Simulation summary

| Compound | Case | Method | Remark | Binding energy to the wall (positive if they attract) [eV] | Size of its energy difference between the two domains [eV] |
|---|---|---|---|---|---|
| head-to-tail 90° (101) domain wall in tetragonal PbTiO3 containing a substitutional N_O defect | one defect per 89 Å² of domain wall, in charge state -1, at reduced coordinates (0.5, 0.5, 0) of the nonpolar parent cell | r2SCAN on r2SCAN+rVV10 geometries | not checked against measurements; the periodic cell distorts the wall's potential step; uncorrected for its images' field, which can attract the wall | 0.009 | 0.049 |
| P in place of N at the 180° domain wall on (21-30) in wurtzite GaN | an IDB* with a kink every 2½ cells, whose step moves those kinks, charge 0, one defect per 87 Å² of wall | HSE06 on r2SCAN+rVV10 geometries | not checked against measurements | 0.034 | 0.000 |